r²SCAN run on CeNiSi [I41md, #109] finished: energy width ΔE of the hyperbolic window = 0.00 eV, average interband contribution to Im(ε) in the 800–2500 nm range = 40
r²SCAN run on WTeO6 [R-3, #148] finished: slope of Eg versus pressure = 53.5 meV/GPa, calculated volume deformation potential of the band gap aV = -3.75 eV, K = 70.1 GPa
r2SCAN+rVV10 run on C28H36S2 [P-1, #2] finished: mean C Bader volume = 9.3 Å3, mean H Bader volume = 6.6 Å3, mean S Bader volume = 26.2 Å3
r²SCAN run on LaSc2Zn3 [P4/mmm, #123] (remark: metallic, and in good metals electrons carry most of the heat) finished: bulk-to-shear modulus ratio = 2.08, longitudinal wave speed cL = 4.42 km/s, transverse speed of sound = 2.39 km/s, average acoustic velocity = 2.67 km/s, Debye characteristic temperature = 289 K, κph,min = 0.68 W/mK
r²SCAN run on pyrite-type cobalt phosphosulfide finished: incompressibility = 159 GPa
r²SCAN run on Hf5Co2Pt [I4/mcm, #140] finished: R at λ = 450 nm = 52 %, R at λ = 550 nm = 56 %, R at λ = 633 nm = 58 %, R at λ = 650 nm = 58 %
r2SCAN shifted to the HSE06 gap run on CsBeH3 [C2/m] finished: long-wavelength limit of the optical refractive index n∞ = 1.64, optical dielectric constant = 2.70, n at 589 nm = 1.67, long-wavelength birefringence = 0.045, optical birefringence at 589 nm = 0.050, Abbe number (νd) = 35
r2SCAN+rVV10 run on TlPaBr6 [C2/m, #12] finished: calculated smallest direct gap including spin–orbit coupling (SOC) = 2.05 eV
r²SCAN run on HfNi5Pt6 [Cmmm, #65] finished: mean atomic volume = 13.8 A^3/atom
r2SCAN+rVV10 run on PdRh2Te6 [P-31m, #162] (remark: metallic, and in good metals electrons carry most of the heat) finished: bulk-to-shear modulus ratio = 2.39, longitudinal wave speed cL = 3.39 km/s, transverse speed of sound = 1.76 km/s, average acoustic velocity = 1.97 km/s, Debye characteristic temperature = 203 K, κph,min = 0.46 W/mK
r²SCAN run on CoNi2Pt [P4/mmm] finished: formation enthalpy = -0.09 eV per atom
r²SCAN run on NaYNiH6 [F-43m] finished: N(EF) = 0.046 per eV per atom